Calculated properties

PBE+D3(BJ) run on BiSbS3 [P21/m], sheet, 1 layer finished: E_vac − E_CBM = 5.12 eV
LDA run on (11-20) PdCo2 surface [P-3m1, No. 164], 3.8 Å film finished: calculated energy gap = 0.00 eV
PBEsol run on (11-20) Ge5Si2C surface [P3m1, No. 156], 3.8 Å film (remark: doubtful: the cells may differ in a second way, such as a distortion that only some of them made, so their differences needn't come from the stated change) finished: surface energy per unit area = 0.55 J/m^2
PBEsol run on ZnMg2O3 [P-3m1, No. 164], Sb_{Zn}, 1 in 6 (remark: doubtful) finished: net magnetic moment of the simulation cell (spin only) = 0.124 μ_B, maximum local spin moment = 0.008 μ_B
HSE06 run on ordered In0.5Ga0.5Se [P-3m1, No. 164], Cd_{Ga}, under -1.2% of biaxial strain in the (0001) plane, 1 in 8 finished: calculated HOMO-LUMO energy gap ΔE_HL = 0.000 eV
rigid-ion Morse (force field) run on Ba6SiGeO10 [I-42m, No. 121] finished: G_VRH = 35.46 GPa, Hill-averaged Young's modulus = 89.18 GPa, largest normal-mode wavenumber at the simulation cell's Brillouin-zone center = 892.0 cm-1, Poisson's ratio ν_H in the Hill approximation = 0.258, longitudinal sound speed in the polycrystalline material = 4.335 km/s, polycrystalline shear wave velocity = 2.478 km/s
r2SCAN run on (11-20) ordered ZnS0.75Te0.25 surface [P3m1, No. 156], 5.9 Å film finished: E_vac − E_VBM = 5.90 eV
r²SCAN+rVV10 run on NbZr3N4 [I4/mmm, No. 139] finished: density of states within about 0.4 eV of the Fermi energy = 0.398 states/eV per atom
PW91 run on TiO2, (100)-oriented film, about 12 Å thick, with S for the outermost O finished: E_vac − E_VBM = 6.93 eV
vdW-DF-cx run on (11-20) Ga2AsBi surface [R3m, No. 160], 4.2 Å film (remark: doubtful: it includes the strain energy of another functional's geometry) finished: surface energy per unit area = 0.45 J/m^2
SevenNet-0 (machine-learned potential) run on (110) zinc-blende Si0.5Ge0.5 surface [F-43m, No. 216], 6.0 Å film, hydrogen-capped finished: surface energy referenced to the bulk and molecular H2 = 0.132 J/m^2
CHGNet 0.3.0 (machine-learned potential) run on ordered In0.75Al0.25N [P3m1, No. 156] finished: volume per atom = 14.7 Å^3/atom